Simulation summary

decomposition of WOF3* to WOF2* + F* over silicon-terminated tetragonal WSi2(112) with preadsorbed oxygen (12.9 atoms/nm²), cell cross-section 1.24 nm^2 by rev-vdW-DF2 (remark: the surface itself rearranges; the layer rearranges into a higher form than its reference, and a lower one may exist; may include a further rebuilding of the surface; a reactant or product has no intact minimum; further bonds break past the saddle) => transition-state W–F bond length for the bond being broken 2.52 angstrom, absolute value of the transition-state imaginary frequency, frozen slab 24 1/cm, net Bader charge of the adsorbate at the transition state -2.64 e, zero-point energy correction to the forward activation energy -0.01 eV